First-principles data

When a molybdenum-for-magnesium substitution (Mo$_{\mathrm{Mg}}$) in CdMg$_3$Te$_4$ (P$\bar{4}$3m, No. 215) (chemically ordered alloy) is calculated with r2SCAN+rVV10, the nearest-neighbour Mo–Te distance, charge state +2 is 2.67 Å, the off-center distance of the Mo dopant, charge state +2 is 0.02 Å, the nearest-neighbour Mo–Te distance, charge state +1 is 2.74 Å, the off-center distance of the Mo dopant, charge state +1 is 0.11 Å, the nearest-neighbour Mo–Te distance, charge state -1 is 2.85 Å and the off-center distance of the Mo dopant, charge state -1 is 0.01 Å.
We ran DD-RSH-CAM on interstitial molybdenum (Mo$_{\mathrm{i}}$) in CdTe and found that its nearest-neighbour Mo–Te distance, charge state +3 is 3.00 Å, its nearest-neighbour Mo–Te distance, charge state +2 is 2.96 Å and its nearest-neighbour Mo–Te distance, charge state +1 is 2.85 Å.
When interstitial Mo in Bi3SbTe6 (R-3m) (an ordered alloy) is calculated with r2SCAN+rVV10, the nearest-neighbour Mo–Te distance, charge state +3 is 2.84 Å.